Crystal	Space group	System	Theory	Result	expt.
trigonal ZnHgMgTe3	P3m1, no. 156	P3m1 order with 50% unlike pairs	PBEsol	energy relative to the P3m1 order with 33% unlike pairs 0.241 meV/atom	-
hexagonal close-packed zirconium	-	-	LDA	density of states within about 0.2 eV of the Fermi level 1.032 states/eV per atom; mean Fermi velocity 3.378 10⁵ m/s	-
LiI	Fm-3m	at 3 GPa	GW (G₀W₀@PBE)	computed band gap 5.94 eV	LiI (NaCl structure, Fm-3m) at ambient pressure: band gap = 6.1 eV
hexagonal WY2N2O2	P-6m2, no. 187	at 2.5 GPa	PBE	density of states within about 0.2 eV of the Fermi level 0.348 states/eV per atom	-